Computed values

1. K2TlCdCl5 (Immm): r2SCAN+rVV10 Bader partial charge averaged over K sites 0.86 e, Bader partial charge averaged over Tl sites 0.81 e, Bader partial charge averaged over Cd sites 1.21 e, Bader partial charge averaged over Cl sites -0.75 e